Computed values

crystal & space group & system & functional & remark & result \\
\hline
rhombohedral Pd$_3$Ni$_3$Ag$_2$AuIn$_6$ & #146 & - & PET-OMat-S (machine-learned potential) & - & energy of formation -0.23 eV per atom \\
tetragonal Ti$_4$NbGa$_3$ & #140 & - & DFT-PBEsol & - & bulk modulus 138 GPa \\
trigonal Ir$_2$Al$_3$ & #164 & neutral Ir$_\text{i}$ center, 45-atom cell, Al-rich growth conditions & vdW-DF-cx & doubtful: it includes the strain energy of another functional's geometry & defect formation energy -0.43 eV \\
Na2ThF6 & P-31m & (11-20) surface, 8.4 Å film & r2SCAN+D3(BJ)-ATM+SOC & - & ionization potential 7.63 eV \\
tetragonal ZnIn$_8$ & #139 & (101) face, film 8.2 angstroms in thickness & mBEEF & doubtful: it includes the strain energy of another functional's geometry & surface energy 0.28 J/m² \\
MgNiO3 & Pnma & - & DFT-PBEsol & - & density of states within about 0.4 eV of the Fermi level 0.426 states/eV per atom \\
Ca4GeSe5 & I4 & neutral H interstitial, 30-atom cell & DFT-PBEsol & doubtful & net spin moment of the cell 0.333 μB; largest spin moment on one atom 0.034 μB \\
tetragonal TiCoPtGa & #119 & (100) face, film 5.8 angstroms in thickness & DFT (LDA) & doubtful: it includes the strain energy of another functional's geometry & surface energy 2.67 J/m² \\
Pt3Pd4Au & C2/m & neutral Au-on-Pt antisite (next to 8 Pd and 4 Pt), 32-atom cell & r2SCAN+SOC & - & density of states within about 0.4 eV of the Fermi level 1.293 states/eV per atom \\
monoclinic MnGeCl$_4$ & #12 & ultrathin sheet, 1 ML & hybrid DFT (HSE06) & doubtful: it includes the strain energy of another functional's geometry & energy of formation -1.18 eV per atom \\
rhombohedral ordered Cd$_{0.5}$Zn$_{1.5}$SnO$_4$ & #166 & neutral V$_\text{Sn}$ center, 28 atoms/cell & DFT (r2SCAN) & - & net spin moment of the cell 4 μB; largest spin moment on one atom 0.771 μB \\
BaCF & C2/m & - & hybrid DFT (HSE06) & - & shortest distance between two atoms 1.250 Å \\
tetragonal ordered Cs$_{0.5}$Na$_{0.5}$MgSb & #99 & Sn$_\text{Sb}$ center (site 2 of 2), site fraction 1/8 & HISS & - & calculated gap between filled and empty levels 0.000 eV; largest spin moment on one atom 0.285 μB \\
trigonal Hf$_3$TaSe$_8$ & #164 & neutral Hf$_\text{i}$ center, 36 atoms/cell & rVV10 & - & density of states within about 0.4 eV of the Fermi level 0.297 states/eV per atom \\
orthorhombic Mg$_5$MnPt$_6$ & #71 & (001) face, film 6.2 angstroms in thickness & DFT-PBEsol & - & surface energy 1.60 J/m² \\
orthorhombic Ag$_3$AsS$_4$ & #31 & - & HISS+SOC & - & calculated widest gap near the Fermi level 2.173 eV; calculated gap between filled and empty levels 2.173 eV \\